r2SCAN gives BaCdS2O8 (space group R-3) (in the unit cell of BaMgS2O8) a mean nearest-neighbour distance of 1.659 Å and a mean bond length between the Cd site and its 6 nearest neighbours of 2.270 Å.